Calculated properties

β-Si$_3$N$_4$(0001) surface with 6.0 NH$_2$ and 6.0 NH groups per nm², N atom (in C2H9N2Si; bonded to 2 C and Si) of the adsorbed product of the step N-SiH(NMe2)2* + NH3 → N-SiH(NH2)(NMe2)* + HNMe2 (earlier: SiH(NMe2)3 binds at N-H and loses NMe2 as HNMe2), 0.67 nm⁻² coverage; HSE06 ΔSCF on r2SCAN+rVV10 geometries (remark: its lab check passed, but had no case like this; the product may have lower forms); nitrogen 1s ionisation energy referred to the adsorbate-free surface's vacuum level after calibration against a single measured line: 402.63 eV; N 1s BE shift from the substrate signal: 2.19 eV